the reactant complex of the gas-phase protolysis MoI4 + CH3CH(CH3)OH → Mo(CH3CH(CH3)O)I3 + HI, triplet by r2SCAN-D4//ωB97X-D3(BJ) (remark: not checked against measurements) → ΔH_298 with respect to the isolated reactants -54.2 kJ/mol
CH2C(CH2)NC adsorbed on Ni-terminated δ-Ni2Si(100) (axes b < a < c) precovered with 8.6 SiCl per nm², surface cell area 1.05 nm² by rev-vdW-DF2 (remark: the layer has a lower arrangement that the search missed) → net Bader charge of the adsorbate 0.03 e, ΔWF on adsorption -0.10 eV, highest harmonic wavenumber of the adsorbate 3191 cm-1
interstitial H near the interface of Si4O5N2 on Si(001), 1.3 Å into the Si from interface 1, bonded to 1 N at charge +1, bonded to 1 Si at charge -1 by HISS (remark: one site in one model; a metastable level in HSE06; its rebonding leaves an atom further out short of a bond; the same calculation in HSE06 missed its lab check) → (0/-1) charge transition level above the Si VBM 0.90 eV
ZrSi2 (Cmcm), P trapped at a vacancy of Si, the lowest of the inequivalent Si sites, P next to 2 Si and 6 Zr by r2SCAN+rVV10 on rescaled r2SCAN geometries (remark: not checked against measurements) → binding energy E_b between the vacancy and the P interstitial (zero-point vibrations omitted, positive if binding is favourable) 4.01 eV, energy released when the vacancy captures an interstitial P atom (positive if exothermic, with r²SCAN zero-point correction) 4.01 eV
reaction Ir(C2H4)2(acac)* → Ir(C2H4)2* + acac* on Ir(211) precovered with 7.7 CO per nm², 1.82 nm² cell, acac: acetylacetonate by RPBE//rev-vdW-DF2 (remark: the barrier may be too high, as the path starts above the reactants' lowest state; DFT didn't follow the whole path; it binds differently on the clean surface) → change in transition-state energy from the clean surface, with both energies relative to the gas 4.51 eV
alpha-Al2O3, aluminum-site cobalt, charge -1, spin 3/2, about C3 symmetry, nucleus: Al with 6 O at 1.81 to 1.99 Å, 3.18 Å from the atom with the most spin, mean of 3 alike by HSE06 → ²⁷Al quadrupolar coupling constant -3.95 MHz, η 0.70, spin density integrated over the atom's Voronoi cell 0.001 electrons
one H atom on free-standing monolayer h-BN with a single B vacancy whose 3 rim atoms are replaced by O by RPBE-D3(0) on r2SCAN+rVV10 geometries (remark: barely checked against measurements) → binding energy at the most stable site (relative to the free atom, positive if bound) 0.04 eV, deepest-site binding energy relative to ½ H2 (negative if favourable) 2.24 eV, change in adsorption energy from the pristine sheet to the deepest site, negative if more strongly bound 0.01 eV
amorphous oxide of Ga and Zn in the atomic ratio 2:1, nearest metal to an H on metal at an O vacancy holding one H (charge +1) by HSE06 ΔSCF on r2SCAN geometries (remark: not checked against measurements; a learned potential made the glass; some sites include a lasting rearrangement of the glass) → Ga 2p ΔBE spread (1σ over the 23 selected sites that are Ga) 0.37 eV
uncovered, distorted (100) face of TaN in its cubic phase, O atom (bonded to C, and to Ta of the surface; O-C 1.28 Å, O-surface Ta 2.11 Å; one of 2 alike) of intact adsorbed W(CO)6, adsorbate coverage of 0.65 per nm² by r2SCAN ΔSCF on r2SCAN+rVV10 geometries (remark: its lab check passed, but had no case like this; the thin slab distorts; the surface is metastable, as it has a lower form; a lower magnetic state wasn't used; the slab is probably too thin, so it may be 0.4 eV off) → BE(O 1s) relative to the Fermi edge with single-line experimental calibration 531.71 eV
orthorhombic Si2Ti (Cmcm), silicon-site yttrium, energetically preferred site among the inequivalent ones by RPBE on r2SCAN geometries (remark: not checked against measurements) → dissolution energy of Y with elemental bulk Y and Si as reference states 2.06 eV
GaSe-supported SnSSe layer (S-Sn-Se bottom to top) in AbbA BaC registry, stacking written from the bottom layer up, anion sites capitalized, lattice mismatch fully accommodated by strain by HSE06 on r2SCAN+rVV10 geometries (remark: not checked against measurements) → VBM energy at 0.21 of the way from Γ to K, with the vacuum level above the slab set to zero -5.988 eV, VBM weight on layer 1 from the bottom 92 %, VBM weight on layer 2 from the bottom 8 %, CBM at M vs. vacuum (top surface) -4.912 eV, contribution of layer 1 from the bottom to the conduction band minimum 2 %, contribution of layer 2 from the bottom to the conduction band minimum 98 %
adsorbate-free Au(111) surface, ordered monolayer of the phosphonic acid C12H11O3P (R-PO(OH)2 → RPO3H* + ½ H2, R = biphenyl-4-yl), areal density 3.43 nm⁻², 1-molecule supercell by rev-vdW-DF2 (remark: not checked against measurements; without the herringbone reconstruction) → energy change per molecule on reaction of the gas with the uncoated surface (negative if energy is released) -0.95 eV, areal reaction energy ΔE/A (uncoated surface and gas as reference, ΔE < 0 favorable) -3.3 eV/nm², WF of the uncoated surface 5.46 eV
a-InGaZnO (In:Ga:Zn = 1:4:1), O atom (neighbours Ga at 1.89 Å (which has 5 O), Ga at 1.94 Å (6 O), In at 2.10 Å (6 O)), quenched structure 4, no defects, broadening of 1 eV, energy axis shifted so the ZnO peak matches experiment by r2SCAN with a full core hole (remark: such values missed their lab check; a learned potential made the glass) → oxygen K-edge XAS onset (0.25 Mb cross-section threshold) 532.20 eV, O K-edge XAS centroid (528–548 eV) 538.78 eV, O K-edge XANES peak energy (peak 1 of 3) 533.9 eV, photon energy of O K-edge absorption peak 2 of 3 539.5 eV, oxygen K-edge NEXAFS peak position (3rd peak out of 3) 541.7 eV
bare bixbyite In2O3(111), C atom (bonded to 2 O and C, and to O of the surface) of intact adsorbed acetic acid, coverage 0.56 per nm² by r2SCAN ΔSCF on r2SCAN+rVV10 geometries (remark: at best metastable, as a reacted form is lower) → C 1s core-level binding energy (CLBE, from the surface's pre-adsorption vacuum level, aligned to one measured peak) 293.22 eV
ZrO2 + 12.5 at.% Ce (cation basis), orthorhombic Pbca, antipolar, epitaxially strained to the (001) plane of the polar phase at +2% biaxial strain, in its own lowest-energy orientation, single Zr28Ce4O64 SQS by r2SCAN (remark: not checked against measurements) → film energy relative to the polar orthorhombic phase (Pca2_1) film -2.4 meV per formula unit
rutile GeO2 (P42/mnm), vacancy–nitrogen defect pair (V_O–N_O), charge 0, spin 1/2, about C2v symmetry, nucleus: Ge with 1 N at 1.80 Å and 4 O at 1.82 to 1.93 Å, 3.65 Å from the atom with the most spin, mean of 2 alike by r2SCAN on HSE06 geometries (remark: this charge is never the stable one; the isotropic part lacks core polarization) → ⁷³Ge isotropic HF parameter a -71.2 MHz, ⁷³Ge dipolar hyperfine constant T (A∥ = a_iso + 2T) -3.88 MHz